DFT results

Task: estimate the r2SCAN with HSE06 band edges result for Hf3La on amorphous HfSiO4 (remark: a learned potential made the glass; doubtful).
Answer: barrier height Φ_Bp 5.036 eV

Q: What does r2SCAN with HSE06 band edges give for largely disordered Zn3Nb on an a-ZrO2 substrate (remark: a learned potential made the glass; doubtful)?
A: The barrier height Φ_Bp is 3.956 eV.